Calculated properties

- PtGeSe [Pca21]: strained cells' stresses (r2SCAN+rVV10) AMSET input longitudinal modulus 246 GPa
- Hg2BeTe3 [Cmc2_1]: strained cells' stresses (r2SCAN) AMSET input longitudinal modulus 72 GPa
- ZnIn2SnP4 [I-42m]: strained cells' stresses (r2SCAN+rVV10) AMSET input longitudinal modulus 124 GPa
- MgBeSi2P4 [I-4]: strained cells' stresses (r2SCAN+rVV10) AMSET input longitudinal modulus 158 GPa
- ordered Ga0.75Al0.25N [Pm]: strained cells' stresses (r2SCAN) AMSET input longitudinal modulus 358 GPa
- chalcopyrite BeSnAs2: strained cells' stresses (r2SCAN+rVV10) AMSET input longitudinal modulus 132 GPa
- CuCd2AlSe2S2 [Cm]: strained cells' stresses (r2SCAN+rVV10) AMSET input longitudinal modulus 67 GPa
- ordered Sr0.5Ca0.5O2 [C2]: strained cells' stresses (r2SCAN+rVV10) AMSET input longitudinal modulus 139 GPa